Calculated properties

Within DFT (r2SCAN), silver dissolved at low concentration in Pt<sub>2</sub>Si (diplatinum silicide) (I4/mmm) is found to have an enthalpy of solution of Ag substituting for Si of 1.25 eV, a solution energy of Ag on the Si site at saturation of 1.25 eV, a change in supercell volume on replacing one silicon atom with silver of 8.2 Å³ and a solute–vacancy binding energy of Ag substituting for Si of -0.25 eV.